| Crystal | Space group | Functional | V_zz(Cs) [×10²¹ V/m²] | η_Q(Cs) | Unsigned quadrupole coupling constant (QCC) of Cs [MHz] | Frequency of the uppermost Cs NQR line [MHz] | V_zz(Cu) [×10²¹ V/m²] | η_Q(Cu) |
|---|---|---|---|---|---|---|---|---|
| Cs2CuVSe4 | Fddd | r2SCAN+rVV10 | -1.10 | 0.51 | 0.091 | 0.019 | -1.10 | 0.51 |